{"compound": "GaTaO4", "space_group": "P1, #1", "method": "DFT-PBE", "remark": "doubtful: it includes the strain energy of another functional's geometry", "energy relative to the P3121 ordering [meV/atom]": -38.52}